Computed values

Formula, Space group, Case, Functional, Remark, Result
amorphous InGaO_x (In/Ga = 1/2), -, "O atom (bonded to 2 In and 2 Ga; 2.43 Å from the defect) at an O vacancy holding one H (charge +1; as H on metal; the missing O was bonded to 3 In and 1 Ga; nearest metals Ga at 1.9 Å, In at 2.1 Å, In at 2.3 Å, In at 2.7 Å and In at 3.6 Å)", r2SCAN, "not checked against measurements; a learned potential made the glass; without the cell's charged background, about 0.2 eV higher per unit of positive charge; with the core hole its sign may differ", initial-state O 1s binding energy relative to the average for oxygen in the defect-free film 0.64 eV; initial-state ΔBE(O 1s) vs. the same atom without the defect 0.27 eV
vanadium(III) nitride, P-6m2, Ge interstitial defect, PBEsol on r2SCAN geometries, not checked against measurements; it pushes an atom of N off its site, solution energy of Ge relative to bulk Ge 11.73 eV
H interstitial near the Al₂O₃/In₀.₅Ga₀.₅As(110) interface, -, "0.3 Å into the amorphous Al2O3 from interface 2, the lower (110) face of In0.5Ga0.5As against Al2O3, bonded to 1 As at charge +1, bonded to 1 As at charge -1", HSE06, one site in one model, "total spin magnetisation in charge state -1 0.00 μ_B; shortest bond distance from the H atom, to a neighbouring As, charge state -1 1.519 Å; atomic charge of H in the intrinsic atomic orbital basis, charge state -1 -0.01 e"
low-cristobalite SiO₂(101) (single-silanol coverage: 4.9 nm⁻²), -, "band of the Si-O stretch of O bonded to Mo and Si (one mode per cell) at the reacting site after the step O-MoOCl3* + H2O → O-MoOCl2(OH)* + HCl (earlier: MoOCl4 binds at O-H and loses Cl as HCl), slab model with a cell area of 1.6 nm²", r2SCAN+rVV10, the product may have lower forms, mean bond distance of the stretching bonds 1.627 Å; Cartesian force constant of the bonded pair projected onto the bond axis 20.8 eV/Å²; contrib. of named motion to band 38 %
a single Ti adatom on Al(111) under 1.5% of biaxial compression, -, -, RPBE, the same calculation in r2SCAN+rVV10 missed its lab check on metal adatoms, energy of adsorption from the free atom (negative for stable adsorption) -3.007 eV
W_2 on clean GaAs(110), -, "lowest-energy isomer located, incl. any surface reaction", r2SCAN+rVV10, "this method missed its lab check; may include a change of the surface itself; an atom lies within the surface; it reacts with the surface, and a lower structure may well be missing", binding energy per atom relative to isolated adatoms (positive = bound) 0.77 eV
carborundum, P6₃mc, "lattice C atom given an initial recoil energy, 4H stacking, struck atom on one of the non-equivalent sites with 4 Si first neighbours, 0 K cell of 192 atoms, knock-on direction [0.01 0.04 -0.05 1], tilted 69° from the vector to a bonded neighbour, Si atom 3.1 Å ahead along the recoil line and 0.1 Å off it", r2SCAN molecular dynamics, -, maximum kinetic energy of any atom other than the PKA at a recoil energy of 81 eV 48.4 eV; maximum kinetic energy of any atom other than the PKA at a recoil energy of 88.7 eV 53.4 eV
amorphous InZnO_x (In/Zn = 1/3), -, "Zn atom (bonded to 5 O; 3.91 Å from the defect) at an O vacancy holding one H (charge -1; as H on metal; the missing O was bonded to 2 In and 2 Zn; nearest metals Zn at 2.1 Å, In at 2.2 Å, In at 2.3 Å, Zn at 2.8 Å and Zn at 3.0 Å)", r2SCAN, "not checked against measurements; a learned potential made the glass; it may ionize in a larger cell; metals trap two of the electrons, and in HSE06 such forms are almost never as stable as charge +1; without the cell's charged background, about 0.2 eV higher per unit of positive charge; with the core hole its sign may differ", initial-state Zn 1s binding energy relative to the average for zinc in the defect-free film 0.02 eV; initial-state ΔBE(Zn 1s) vs. the same atom without the defect -0.15 eV